| crystal | space group | theory | surface energy [J/m2] |
|---|---|---|---|
| Sc3CoC4(001) surface | No. 71 | r²SCAN | 1.96 |
| Sc2Au(102) surface | No. 62 | r²SCAN | 1.49 |
| ZrMn2(0001) surface | No. 194 | r²SCAN | 2.35 |
| C14 Laves phase ScTc2(11-20) surface | - | r²SCAN | 2.38 |